Simulation summary

1. HfO2 in P42/nmc, (100) surface, 5.3 Å film: DFT-LDA ionization energy 4.81 eV
2. CrBO3 in R-3c, H substituting for O, 1 in 24: r2SCAN meta-GGA net spin moment of the cell 25 μB, largest spin moment on one atom 3.317 μB